Simulation summary

* Pt2Si in P-62m, +3% shear strain between [1-100] and [11-20]: mBEEF density of states within about 0.2 eV of the Fermi level 0.201 states/eV per atom
* Cl4P3SbZn4 in No. 8: GAM (remark: doubtful) mean electronic relative permittivity 5.149, long-wavelength refractive index (mean over directions) 2.269